First-principles data

Formula & Space group & Case & Theory & m$_e$* [m_e] \\
\hline
CdHgZn3S5 & R3m & +1.6% biaxial strain in the (0001) plane, other dimensions held & WC & 0.11 \\